First-principles data

* ZnGaAlSeTe$_{3}$ in P1, fixed ZnInAlSeTe$_{3}$ cell: HSE06 (remark: without LO-TO splitting) maximum zone-center phonon frequency (no LO-TO splitting) 327 cm⁻¹
* Ga3Al2P4Bi in R3m: PBEsol (remark: without LO-TO splitting) maximum zone-center phonon frequency (no LO-TO splitting) 430 cm⁻¹
* Ga$_{3}$AlN$_{2}$Sb$_{2}$ in Pmm2: HSE06 density of states within about 0.2 eV of the Fermi energy 0.209 states/eV per atom
* NaGaTe2 in I-42d: HSE06 mass density 4.223 g/cc, mean nearest-neighbor separation 2.748 angstrom, lattice parameter a 7.102 angstrom, c-axis lattice parameter 10.85 angstrom, avg. distance from Na to its 4 NNs 3.115 angstrom